Calculated properties

formula	symmetry	case	method	remark	result
orthorhombic perovskite GeO3Zn(001)	-	film thickness 10.0 Å	HSEsol	-	ionization potential 8.13 eV
AgAuO4Sr2	C2/m	strontium-site calcium, 1-in-6 replacement	LDA	doubtful: it includes the strain energy of another functional's geometry	substitutional energy -0.20 eV
Sc6In2N	Fm-3m	(111) surface, 15.4 Å film	r2SCAN+SOC	-	DOS near E_F (about ±0.2 eV) 1.024 states/eV per atom
Ag5BiMg4	P4/mmm	bismuth-site manganese, 1-in-4 replacement	GGA-PBEsol	doubtful	DOS near E_F (about ±0.4 eV) 0.282 states/eV per atom
Sc2SeTe(11-20)	P63/mmc	film thickness 9.7 Å	LDA	doubtful: it includes the strain energy of another functional's geometry	surface formation energy 1.07 J m⁻²
WP2	Cmc21	(100) surface, 4.7 Å film	rev-vdW-DF2	-	WF 4.79 eV
AlIr2SrTa	I-4m2	-	PET-OMat-S (machine-learned potential)	-	G_Hill 42.89 GPa; E_VRH 115.7 GPa; C11 169.1 GPa; C12 98.87 GPa; C13 106.8 GPa; C33 185.3 GPa
NiPt2Ru3(010)	Cm	film thickness 4.1 Å	HSE03	doubtful	WF 4.72 eV
Al2NiSr(11-20)	R3m	film thickness 4.2 Å	vdW-DF3-opt1	-	calculated bandgap 0.00 eV
CsGeBrI2	P1	neutral Br interstitial, 30-atom cell	r²SCAN	-	calculated widest gap in the density of states around E_F 1.292 eV; calculated E_gap (HOMO-LUMO) 0.000 eV
delta-Al3Ni2	P-3m1	-	HISS	-	DOS near E_F (about ±0.4 eV) 0.208 states/eV per atom
AuNb3	Pm-3n	gold-site indium, 1-in-8 replacement	SevenNet-l3i5 (machine-learned potential)	-	substitutional energy 0.16 eV
YHf4Ru5	P4/mmm	(110) surface, 9.1 Å film	vdW-DF2	-	DOS near E_F (about ±0.2 eV) 0.795 states/eV per atom
Ag2Ga3La3Ni	P-62m	-	HSE06	-	DOS near E_F (about ±0.4 eV) 0.560 states/eV per atom
CoFeGaTi(110)	F-43m	film thickness 4.1 Å	GGA-PBEsol	-	surface formation energy 2.40 J m⁻²
Au3In3Sn2(110)	Pmm2	film thickness 7.1 Å	HSE06	doubtful: it includes the strain energy of another functional's geometry	surface formation energy 0.43 J m⁻²
Ba4GeP	Fddd	germanium-site antimony, 1-in-4 replacement	mBEEF	doubtful: it includes the strain energy of another functional's geometry	substitutional energy -1.30 eV
Ag2AlCo3	C2/m	-	r²SCAN	doubtful: it includes the strain energy of another functional's geometry	formation enthalpy 0.16 eV/atom
Ag2Mg3Rh	P-3m1	-	HSE06	-	DOS near E_F (about ±0.4 eV) 0.265 states/eV per atom
NiS4Ta2	P-3m1	two-dimensional crystal, 2-layer stack	HSE06+D3(BJ)	-	DOS near E_F (about ±0.2 eV) 0.184 states/eV per atom; spin polarisation in the vicinity of the Fermi level -28.60 %; maximum site-projected spin moment 1.257 μ_B
BaCdOSe	P63mc	neutral Cd interstitial, 32-atom cell	RS-DDH	doubtful	calculated widest gap in the density of states around E_F 1.469 eV
ZrTaC2	-	(010) film, about 9 Å thick, with Al for the outermost Ta	r²SCAN	-	WF 4.14 eV
BaCu2O2	I41/amd	copper-site cadmium, 1-in-12 replacement	r2SCAN+D4	-	M_tot per cell 1 μ_B; maximum site-projected spin moment 0.120 μ_B
Hg4Mg8SSe4Te7	P3m1	-	GGA-PBEsol	-	calculated bandgap 0.26 eV
NbCoP	Pnma	(010) surface, 5.4 Å film	mBEEF	-	DOS near E_F (about ±0.2 eV) 0.898 states/eV per atom
C8HfTa3V4	Pm	vanadium-site niobium (site 2 of 4), 1-in-8 replacement	PET-OMat-S (machine-learned potential)	-	substitutional energy -0.10 eV
wolframite-type GaTaO4	P2/c	(001) surface, 7.4 Å film	GGA-PBEsol	-	E_vac − E_CBM 3.91 eV
Ru2CoNi2Al5	P4mm	neutral Co vacancy, 40-atom cell	GGA-PBEsol	-	DOS near E_F (about ±0.4 eV) 0.447 states/eV per atom; spin polarisation in the vicinity of the Fermi level 0.36 %; M_tot per cell 0.697 μ_B; maximum site-projected spin moment 0.351 μ_B
AgHfNb(100)	P4/nmm	film thickness 8.5 Å	r2SCAN+D3(BJ)-ATM+SOC	-	surface formation energy 2.26 J m⁻²
CoTi2Zn(110)	P4/mmm	film thickness 10.6 Å	r²SCAN	-	surface formation energy 1.54 J m⁻²
NiSn2Y6	P-62m	neutral yttrium monovacancy (14-fold site), 27-atom host supercell	GGA-PBEsol	-	DOS near E_F (about ±0.4 eV) 1.115 states/eV per atom
AlLa6Te2	P-62m	-	r2SCAN+D3(BJ)-ATM	-	DOS near E_F (about ±0.2 eV) 1.202 states/eV per atom